[PBEsol] Cd4S2TeSe (I-4m2) (remark: doubtful: the cell and its end members may not have kept one structure): energy of mixing from Cd2SSe and Cd2STe in the I41/amd structure = 14.12 meV/atom